Computed values

Calculations on outward diffusion of N at the Al-terminated γ-TiAl(110) surface (indices of the four-atom cell, 1.5 N atoms/nm², from its most stable site up to 2.15 Å deep to that on the surface) with BEEF-vdW + harmonic transition-state theory on rescaled rev-vdW-DF2 geometries and vibrations (remark: not checked against measurements) yield a lg(k/s⁻¹) at 200 °C of -6.1, a lg(k/s⁻¹) at 300 °C of -2.8 and a lg(k/s⁻¹) at 400 °C of -0.4. With RPBE + harmonic transition-state theory on rescaled rev-vdW-DF2 geometries and vibrations, we obtain for inward diffusion of N at the stepped Rh(211) surface (1.4 N atoms/nm², from its most stable site on the surface to that up to 2.15 Å deep) (remark: the same calculation in rev-vdW-DF2 missed its lab check) a lg(k/s⁻¹) at 200 °C of -3.6, a lg(k/s⁻¹) at 300 °C of -0.7 and a lg(k/s⁻¹) at 400 °C of 1.3. Calculations on oxygen in-diffusion at Ru(10-11) (the most weakly bound atom of an adsorbed layer of 4.5 O atoms/nm² (3 per cell), with the others left on the surface, from its most stable site up to 2.15 Å deep to that 2.15 to 4.3 Å deep) with r²SCAN+rVV10 + harmonic transition-state theory on rescaled rev-vdW-DF2 geometries and vibrations (remark: not checked against measurements) yield a lg(k/s⁻¹) at 200 °C of -16.4, a lg(k/s⁻¹) at 300 °C of -11.3 and a lg(k/s⁻¹) at 400 °C of -7.6.